r2SCAN+D3(BJ)-ATM+SOC gives the neutral Va_V defect in Al3VZr2 in R-3m, #166 (periodic cell with 24 atoms) a density of states within about 0.4 eV of the Fermi level of 0.809 states/eV per atom.
BEEF-vdW predicts that N2TeU2 in I4/mmm, #139 has a density of states within about 0.4 eV of the Fermi level of 1.342 states/eV per atom, a spin polarisation near the Fermi level of 97.10 % and a largest spin moment on one atom of 1.953 μB.
r2SCAN+SOC gives Ga5ScZn in P4/mmm, #123 a density of states within about 0.4 eV of the Fermi level of 0.330 states/eV per atom.
r2SCAN+SOC predicts that N4Nb7Ta in P3m1, #156 has a density of states within about 0.4 eV of the Fermi level of 0.421 states/eV per atom.
optB88-vdW gives Au substituting for Ni in CuAl2-type Ta2Ni in I4/mcm (1 in 8) a density of states within about 0.4 eV of the Fermi level of 0.911 states/eV per atom.
LDA gives the neutral Ni_Co defect in Co3NiO8 in R-3m, #166 (periodic cell with 24 atoms) a density of states within about 0.4 eV of the Fermi level of 0.682 states/eV per atom, a spin polarisation near the Fermi level of -34.87 %, a net spin moment of the cell of 3.452 μB and a largest spin moment on one atom of 0.586 μB.
r2SCAN+rVV10 predicts that the neutral Ir_i defect in Cu3Ir4O12 in Im-3, #204 (periodic cell with 38 atoms) has a density of states within about 0.4 eV of the Fermi level of 0.590 states/eV per atom.
HSE06 gives AsC2PTiV3 in Cm, #8 (remark: doubtful: the average over energy may be far from the value at the Fermi level itself, and can even change the other way) a density of states within about 0.4 eV of the Fermi level of 0.287 states/eV per atom.
LDA predicts that the Bi_In defect in InNZr2 in P63/mmc, #194 (1 out of 8) has a density of states within about 0.4 eV of the Fermi level of 0.425 states/eV per atom.
HSEsol gives Cu2MnZn2Zr in Imm2, #44 a density of states within about 0.4 eV of the Fermi level of 0.436 states/eV per atom, a spin polarisation near the Fermi level of -71.65 % and a largest spin moment on one atom of 4.229 μB.
rVV10 gives the neutral v_Se defect (site 4 of 4) in NbS2Se2W in P3m1, #156 (periodic cell with 48 atoms) a density of states within about 0.4 eV of the Fermi level of 0.345 states/eV per atom.
r2SCAN+SOC predicts that the Na_Cu defect in infinite-layer CaCuO2 (1 out of 8) has a density of states within about 0.4 eV of the Fermi level of 0.151 states/eV per atom.
SOGGA gives SrCa3Pd4 in P4/mmm a density of states within about 0.4 eV of the Fermi level of 0.392 states/eV per atom.
GGA-PBEsol predicts that a neutral B interstitial in ZrWMoN2 in Cc (30-atom cell) has a density of states within about 0.4 eV of the Fermi level of 0.444 states/eV per atom.
mBEEF gives the neutral Pd_Al defect in AlPd7 in Fm-3m, #225 (periodic cell with 32 atoms) a density of states within about 0.4 eV of the Fermi level of 1.227 states/eV per atom.
r²SCAN gives Ag6Au3Cu in C2, #5 (remark: doubtful: the k-mesh, or the interpolation on it, may be too coarse) a density of states within about 0.4 eV of the Fermi level of 0.254 states/eV per atom.